Within band alignment (HSE06, as a correction to r2SCAN), the (10-1) surface of Sc2ZrO5 (C2/c) (against: GaAs) (remark: about 0.6 eV less on a face of like energy) is found to have a HSE06 conduction band offset relative to GaAs of 1.52 eV and a lower of the electron and hole barriers from GaAs (HSE06, most stable facet) of 1.52 eV.
SbAsO5 (C2) was studied in r2SCAN+rVV10, where its compression modulus equals 156 GPa.